First-principles data

[PBEsol on r2SCAN geometries] molybdenum hemicarbide (space group Pbcn, orthorhombic), Co dissolved, rich limits set by the pure elements or spontaneous vacancies, ignoring other compounds (remark: the same calculation in r2SCAN missed its lab check; this route is in doubt): activation energy for Mo-vacancy-mediated diffusion at equilibrium under Mo-rich conditions, referenced to the most stable site = 5.17 eV, activation energy for Mo-vacancy-mediated diffusion at equilibrium under C-rich conditions, referenced to the most stable site = 4.87 eV
[PBEsol on r2SCAN geometries] dimolybdenum nitride (space group I41/amd, tetragonal), Ni dissolved, rich limits set by the pure elements or spontaneous vacancies, ignoring other compounds (remark: the same calculation in r2SCAN missed its lab check; the host's order may not be its lowest; the perfect host can distort, which makes this less sure; may not be converged with the cell's size; this route is in doubt): activation energy for Mo-vacancy-mediated diffusion at equilibrium under Mo-rich conditions, referenced to the most stable site = 3.11 eV, activation energy for Mo-vacancy-mediated diffusion at equilibrium under N-rich conditions, referenced to the most stable site = 2.81 eV
[optB86b-vdW on r2SCAN geometries] moly disilicide (space group I4/mmm, tetragonal), Ru dissolved, rich limits set by the pure elements or spontaneous vacancies, ignoring other compounds (remark: the same calculation in r2SCAN missed its lab check; may not be converged with the cell's size; this route is in doubt): activation energy for Mo-vacancy-mediated diffusion at equilibrium under Mo-rich conditions, referenced to the most stable site = 9.32 eV, activation energy for Mo-vacancy-mediated diffusion at equilibrium under Si-rich conditions, referenced to the most stable site = 7.94 eV